[PBE+D3] MgSiO3 (space group C2/m, #12): computed widest gap in the density of states around EF = 4.123 eV, computed E_gap (HOMO-LUMO) = 4.123 eV; vs lab value: MgSiO3 (enstatite, Pbca): band gap = 8.8 eV (300 K, normal-incidence specular reflectance)